Simulation summary

compound; symmetry; functional; remark; result
PdSrH4; #71; DFT (LDA); -; "reciprocal of the direction-averaged inverse hole effective mass 0.645 m_e; G_H 19.59 GPa; E_VRH 51.38 GPa; Voigt-Reuss-Hill Poisson ratio ν_VRH 0.311; longitudinal sound velocity v_l (polycrystalline) 3.853 km/s"
Pb2MgS3; #71; BLYP; doubtful; reciprocal of the direction-averaged inverse hole effective mass 0.310 m_e
ordered In1.5Al0.5O3; #148; DFT-PBEsol; doubtful; reciprocal of the direction-averaged inverse hole effective mass 4.047 m_e
Sb2S2Se; #160; PBEsol+D3(BJ); doubtful; reciprocal of the direction-averaged inverse hole effective mass 0.130 m_e
Al2Ti4O11; P-1; DFT-PBEsol; -; reciprocal of the direction-averaged inverse hole effective mass 4.134 m_e
InScTeS5; #1; DFT-r2SCAN; -; "reciprocal of the direction-averaged inverse hole effective mass 1.634 m_e; G_H 9.43 GPa; E_VRH 24.06 GPa; Voigt-Reuss-Hill Poisson ratio ν_VRH 0.275; longitudinal sound velocity v_l (polycrystalline) 3.053 km/s"
AuK5As2; #166; DFT-PBEsol; doubtful; reciprocal of the direction-averaged inverse hole effective mass 2.258 m_e
ordered Mg0.75Cd0.25O; #129; SOGGA; -; reciprocal of the direction-averaged inverse hole effective mass 0.635 m_e